Calculated properties

B20 CoSi [P213], Sn substituting for Si, 1 in 16 | DFT (LDA) (remark: doubtful: it includes the strain energy of another functional's geometry) | ΔE_sub 2.65 eV
hexagonal TiMoS4 [P-6m2, No. 187], substitutional Bi on the S site (next to 3 Ti), 1 in 16 | DFT (LDA) (remark: doubtful: it includes the strain energy of another functional's geometry) | ΔE_sub 1.86 eV
orthorhombic ordered Ge1.5Si1.5N4 [Imm2, No. 44], substitutional In on the Ge site (4-fold site), 1 in 6 | PBE+D3(BJ) (remark: doubtful: it includes the strain energy of another functional's geometry) | ΔE_sub 2.79 eV
MnO [R-3m], Cl substituting for O, 1 in 14 | DFT-PBE | ΔE_sub 3.38 eV
trigonal Hf3SSe4Te [P3m1, No. 156], substitutional Br on the Te site, 1 in 4 | DFT (LDA) (remark: doubtful: it includes the strain energy of another functional's geometry) | ΔE_sub -1.19 eV
SnSi2Ge3 [P3m1], Ga substituting for Sn, 1 in 4 | PET-OMat-S (machine-learned potential) | ΔE_sub -0.33 eV
trigonal ordered Zr0.5Ti0.5S2 [P-3m1, No. 164], substitutional As on the S site (next to 3 Zr), 1 in 16 | MACE-MPA-0+D3(BJ) (machine-learned potential) | ΔE_sub 2.13 eV
orthorhombic In2AlAs2Sb [Imm2, No. 44], substitutional Sn on the In site (next to 4 As), 1 in 10 | PET-MAD-S 1.6 (machine-learned potential) | ΔE_sub 0.63 eV
hexagonal TaMoS2Se2 [P-6m2, No. 187], substitutional P on the S site, 1 in 8 | DFT (LDA) (remark: doubtful: it includes the strain energy of another functional's geometry) | ΔE_sub 2.22 eV
monoclinic TaNb2N3 [Cm, No. 8], substitutional Mo on the Nb site (site 1 of 4), 1 in 12 | DFT-PBE | ΔE_sub 1.72 eV
laitakarite (Bi4Se3) [R-3m], Sn substituting for Bi (next to 6 Se), 1 in 16 | PET-MAD-S 1.6 (machine-learned potential) (remark: doubtful: it includes the strain energy of another functional's geometry) | ΔE_sub -0.28 eV
trigonal TiSnS3Se [P3m1, No. 156], substitutional Bi on the Sn site, 1 in 4 | PBE+rVV10L (remark: doubtful: it includes the strain energy of another functional's geometry) | ΔE_sub 1.27 eV